First-principles data

compound & space group & functional & remark & energy of mixing from VMnO3 and VGaO3 in the R32 structure [meV/atom] \\
\hline
V2MnGaO6 & R3 & PET-OMat-S (machine-learned potential) & doubtful: the cell and its end members may not have kept one structure & -9.411 \\